Simulation summary

revPBE gives a (110)-oriented LiZn surface (#221) (film 10.7 angstroms in thickness) a density of states within about 0.2 eV of the Fermi energy of 0.374 states/eV per atom. RPBE+D3 gives Li2Sn5 (#127) a density of states within about 0.4 eV of the Fermi energy of 0.331 states/eV per atom. DFT (PBE) predicts that the (100) surface of rutile GeO2 (P42/mnm) (6.6 Å film) (remark: doubtful: it includes the strain energy of another functional's geometry) has a γ_surf of 0.80 J/m². DFT (PBE) gives the Hf_Ti defect in ZrTiN2 (#166) (x_Hf = 25%) a density of states within about 0.4 eV of the Fermi energy of 0.374 states/eV per atom.